First-principles data

HCOOH adsorbed on a (111) rhodium surface already carrying 1.9 ethylcyclopentadienyl ligands per square nanometer, periodic surface cell of 1.57 square nanometres by rev-vdW-DF2 => d(O_ads–Rh_surf), shortest 2.23 Å, longest intra-adsorbate O-C bond length 1.31 Å, C-H bond length of the adsorbed species 1.11 Å, O-H bond length of the adsorbed species 1.05 Å
Ti at the Ir(111)/TaN(0001) coincidence interface with Ta-terminated WC-type TaN, substituting at the most open Ir lattice site, areal density one solute per 1.02 nm², 16:13 cell matching, rotation angle 13.9°, TaN in-plane strains of 2.7% and 2.7% by r²SCAN (remark: not checked against measurements; an idealized interface, with no sites tried inside the TaN) => solute segregation energy, referenced to a substitutional site in bulk Ir (negative values favour segregation) 1.29 eV
insertion reaction SiH(CH3)3 + SiCl2 → CH3Si(CH3)2SiHCl2 in the gas phase by r2SCAN-D4//ωB97X-D3(BJ) (remark: the same calculation in ωB97M-V missed its lab check on activation energies) => ΔH‡ (298 K, singlet path, vs. separated reactants) 25.4 kJ/mol
cubic CdTe in F-43m, no. 216, pure shear stress on the (111) plane in the [-1-12] direction by RPBE => Cauchy shear stress τ under 21% shear deformation 2.47 GPa, Cauchy shear stress τ under 24.5% shear deformation 2.86 GPa
Ge in Fd-3m, no. 227, ordered alloy formed by replacing 1 out of every 16 Ge atoms with In, F-43m Ge15In cell, zero net charge, (111)[11-2] shear deformation with all other strains free to relax by r²SCAN => ε_⊥ (normal to the slip plane) at shear strain γ = 21% 0.0 %, ε_⊥ (normal to the slip plane) at shear strain γ = 24.5% -0.1 %, ε_⊥ (normal to the slip plane) at shear strain γ = 25.9% -0.1 %, ε_⊥ (normal to the slip plane) at shear strain γ = 28% -0.1 %, ε_⊥ (normal to the slip plane) at shear strain γ = 31.5% -0.2 %, ε_⊥ (normal to the slip plane) at shear strain γ = 35% -0.5 %
aqueous-phase [TiCl2(OH)2(H2O)2]−, spin doublet, distorted octahedral coordination by B3LYP-D4/C-PCM with no outer waters => O–H bond length of the H with the most positive partial charge 0.971 Å, zero-point vibrational energy 195.9 kJ/mol, coordination number of Ti 6
wurtzite AlN in P6_3mc, no. 186, beryllium-zinc pair (Be_Al–Zn_Al), charge -1, spin 1/2, about Cs symmetry, nucleus: N with 3 Al at 1.85 to 1.88 Å and 1 Zn at 1.98 Å, 3.36 Å from the atom with the most spin, mean of 2 alike by DD-PBE0 on HSE06 geometries => isotropic ¹⁴N hfcc 1.86 MHz, dipolar hyperfine coupling T of ¹⁴N (A∥ = A_iso + 2T) 2.16 MHz, ¹⁴N nuclear quadrupole coupling constant 0.86 MHz, ∫(ρ↑ − ρ↓) dV over the atom's Voronoi cell 0.039 electrons
Zn on Ga's site with added H near the interface of Si3N4 on the polar faces of GaN, at a depth of 3.5 Å in GaN, measured from interface 1 between its Ga face (0001) and Si3N4 by HISS (remark: one site in one model; shallow levels aren't counted; its depth differs with its charge) => sole stable charge state within the GaN band gap 0.00 e